{"compound": "trigonal IrCuSn2", "space_group": "P-3m1", "method": "r2SCAN meta-GGA", "interband imaginary permittivity ε″ at 0.5 eV": 22, "interband imaginary permittivity ε″ at 0.75 eV": 20, "interband imaginary permittivity ε″ at 1 eV": 22, "interband imaginary permittivity ε″ at 1.25 eV": 26, "interband imaginary permittivity ε″ at 1.5 eV": 24, "interband imaginary permittivity ε″ at 2 eV": 19}
{"compound": "tetragonal Ti2NiRu", "space_group": "P4/mmm", "method": "r2SCAN meta-GGA", "N(EF) [per eV per atom]": 0.55}